DFT results

formula & symmetry & method & volume [Å³/atom] \\
\hline
Ag$_{5}$Si & Amm2, no. 38 & HSE12 & 17.1 \\
CaAlNi$_{4}$ & F$\bar{4}$3m, no. 216 & PBEsol & 13.2 \\
MgCdS2 & P-4m2 & PBEsol+D3(BJ) & 23.3 \\
NaLiSn$_{2}$I$_{6}$ & R3, no. 146 & r2SCAN & 39.0 \\
TiMo$_{2}$SiC$_{4}$ & P3m1, no. 156 & LAK & 12.4 \\
Mo$_{2}$Pb$_{3}$Sb & Fmm2, no. 42 & PET-OMat-S (machine-learned potential) & 22.7 \\
CsKAl$_{2}$Pb$_{2}$ & P4mm, no. 99 & PBEsol & 33.7 \\
AlB$_{3}$P$_{4}$ & R3m, no. 160 & PET-MAD-S 1.6 (machine-learned potential) & 13.5 \\